DFT results

When the reaction SCl2(g) → SCl(g) + Cl(g) is calculated with PBE0-D3(BJ)//ωB97X-D3(BJ) (remark: not checked against measurements), the bond cleavage energy at 0 K is 2.60 eV.

We ran ωB97M-V//ωB97X-D3(BJ) on the reaction SnF3(NH2)(g) → SnF2(NH2)(g) + F(g) (remark: not checked against measurements) and found that its bond cleavage energy at 0 K is 4.65 eV.

We ran B2GP-PLYP-D3(BJ)//ωB97X-D3(BJ) on the gas-phase dissociation Fe(C2Me2)(CO)3 → Fe(C2Me2)(CO)2 + CO (C2Me2: 2-butyne) (remark: not checked against measurements; the double hybrid and the other functionals disagree; spin-contaminated) and found that its bond cleavage energy at 0 K is 2.90 eV.

We ran PBE0-D3(BJ)//ωB97X-D3(BJ) on vapor-phase CrO2Cl(NH2) splitting into neutral CrO2Cl and NH2 fragments (remark: not checked against measurements; the double hybrid and the other functionals disagree) and found that its bond cleavage energy at 0 K is 2.80 eV.

When the reaction SiOFBr(g) → SiOBr(g) + F(g) is calculated with r²SCAN-D4//ωB97X-D3(BJ) (remark: not checked against measurements), the bond cleavage energy at 0 K is 5.92 eV.

We ran B2GP-PLYP-D3(BJ)//ωB97X-D3(BJ) on the reaction RuO2I2(g) → RuO2I(g) + I(g) (remark: not checked against measurements) and found that its bond cleavage energy at 0 K is 1.89 eV.

We ran r²SCAN-D4//ωB97X-D3(BJ) on the reaction CHCl3(g) → CCl3(g) + H(g) (remark: not checked against measurements) and found that its bond cleavage energy at 0 K is 3.68 eV.

We ran ωB97M-V//ωB97X-D3(BJ) on the reaction SiH(NH2)2(g) → Si(NH2)2(g) + H(g) (remark: not checked against measurements) and found that its bond cleavage energy at 0 K is 1.56 eV.

We ran CCSD(T)//ωB97X-D3(BJ) on vapor-phase HfF2(NH2) splitting into neutral HfF2 and NH2 fragments (remark: not checked against measurements; the spin-orbit correction may lower a closed shell slightly too much) and found that its bond cleavage energy at 0 K is 4.24 eV.

We ran r²SCAN-D4//ωB97X-D3(BJ) on the reaction MoH(CO)3(g) → Mo(CO)3(g) + H(g) (remark: not checked against measurements) and found that its bond cleavage energy at 0 K is 1.72 eV.

We ran ωB97M-V//ωB97X-D3(BJ) on the gas-phase dissociation GeH3(vinyl) → GeH2(vinyl) + H (remark: not checked against measurements) and found that its bond cleavage energy at 0 K is 3.49 eV.

We ran PBE0-D3(BJ)//ωB97X-D3(BJ) on the gas-phase dissociation Rh(iPr-amd)(CO)2 → Rh(CO)2 + iPr-amd (iPr-amd: N,N'-diisopropylacetamidinato) (remark: not checked against measurements) and found that its bond cleavage energy at 0 K is 3.89 eV.

When the gas-phase dissociation CH2(SiMe3)2 → (CH3)3SiCH2Si(CH2)(CH3)2 + H (parent molecule: bis(trimethylsilyl)methane) is calculated with PBE0-D3(BJ)//ωB97X-D3(BJ) (remark: not checked against measurements), the bond cleavage energy at 0 K is 4.16 eV.

We ran B2GP-PLYP-D3(BJ)//ωB97X-D3(BJ) on the gas-phase dissociation Sn(vinyl)3 → Sn(vinyl)2 + C2H3 (remark: not checked against measurements) and found that its bond cleavage energy at 0 K is 1.81 eV.

When NO → N + O (gas phase) is calculated with ωB97M-V//ωB97X-D3(BJ) (remark: not checked against measurements), the bond cleavage energy at 0 K is 6.56 eV.

When the gas-phase dissociation SiEt(NMe2) → SiEt + NMe2 is calculated with r²SCAN-D4//ωB97X-D3(BJ) (remark: not checked against measurements), the bond cleavage energy at 0 K is 3.76 eV.

We ran PBE0-D3(BJ)//ωB97X-D3(BJ) on NF2–NF2 bond cleavage in gas-phase N2F4 (parent molecule: tetrafluorohydrazine) (remark: not checked against measurements) and found that its bond cleavage energy at 0 K is 0.62 eV.

When the reaction TiH3Cl(g) → TiH2Cl(g) + H(g) is calculated with r²SCAN-D4//ωB97X-D3(BJ) (remark: not checked against measurements), the bond cleavage energy at 0 K is 2.42 eV.

When the gas-phase dissociation Hf(OH)3 → Hf(OH)2 + OH is calculated with r²SCAN-D4//ωB97X-D3(BJ) (remark: not checked against measurements), the bond cleavage energy at 0 K is 5.86 eV.

We ran PBE0-D3(BJ)//ωB97X-D3(BJ) on the reaction SiF3O(g) → SiOF2(g) + F(g) (remark: not checked against measurements) and found that its bond cleavage energy at 0 K is 4.19 eV.

We ran B2GP-PLYP-D3(BJ)//ωB97X-D3(BJ) on the gas-phase fragmentation of Ga(CF3) into atomic gallium and CF3 (remark: not checked against measurements) and found that its bond cleavage energy at 0 K is 2.76 eV.

We ran ωB97M-V//ωB97X-D3(BJ) on the gas-phase fragmentation of Zn(OAc) into atomic zinc and OAc (remark: not checked against measurements) and found that its bond cleavage energy at 0 K is 2.09 eV.

We ran r²SCAN-D4//ωB97X-D3(BJ) on the reaction TaO(OH)3(g) → Ta(OH)3(g) + O(g) (remark: not checked against measurements) and found that its bond cleavage energy at 0 K is 8.37 eV.

When the reaction SeOCl(g) → SeCl(g) + O(g) is calculated with CCSD(T)//ωB97X-D3(BJ) (remark: not checked against measurements), the bond cleavage energy at 0 K is 3.92 eV.